DFT results

As measured, Ta (Im-3m) has a plasma energy of 6.2 eV. Within DFT (LDA), tantalum (Ta) (Im-3m) is found to have a density of states within about 0.2 eV of the Fermi energy of 1.290 states/eV per atom, an average band velocity magnitude at EF of 6.294 10⁵ m/s, a direction-averaged ωp of 9.421 eV and a directionally averaged resistivity–mean free path product of 3.991 10⁻¹⁶ Ω m².
Ti3Ru5 (Im-3m) was studied in PW91, where its net magnetic moment μ equals 0.18 μB/atom.
Within PET-OMat-S (machine-learned potential), ScPb2TaO6 (C2/m) is found to have a K0 of 152 GPa.
Al2 As3 Ga1 (P3m1) (under biaxial strain of +1% in the (0001) plane) was studied in GW (G0W0@PBE), where its computed bandgap equals 1.66 eV.
Within MACE-MPA-0 (machine-learned potential), As3 B1 Ga2 (P3m1) is found to have a lowest zone-center optical phonon frequency (negative if imaginary) of 57.85 cm⁻¹.
PtRuNi2Si4 (Pm) was studied in revPBE, where its density of states within about 0.2 eV of the Fermi energy equals 0.302 states/eV per atom.
Be2 Cd1 Hg1 S4 (P3m1) was studied in MACE-MPA-0 (machine-learned potential) (remark: without LO-TO splitting), where its top zone-centre optical mode equals 587 cm⁻¹.
Within SevenNet-0 (machine-learned potential), GeBiSbS4 (I-4m2) is found to have a lowest zone-center optical phonon frequency (negative if imaginary) of -172.2 cm⁻¹.
Within RPBE, gallium antimonide (GaSb) (P4/mmm) is found to have a mean atomic volume of 26.0 Å^3/atom.
Nb1 P2 Ta1 (Imm2) was studied in MACE-MPA-0 (machine-learned potential), where its K0 equals 207 GPa.
GeScSbTe4 (R3m) (+0.8% biaxial strain in the (0001) plane) was studied in DFT (LDA), where its mean atomic volume equals 28.8 Å^3/atom.
Within DFT-PBEsol, LaYOsMg (F-43m) (on the lattice of LuYOsMg) is found to have a density of states within about 0.2 eV of the Fermi energy of 0.709 states/eV per atom and an average band velocity magnitude at EF of 4.380 10⁵ m/s.